With r2SCAN+rVV10, we obtain for laitakarite (Bi4Se2S) (at 1.5 GPa) an average DOS within approximately ±0.2 eV of the Fermi level of 0.083 states/eV per atom.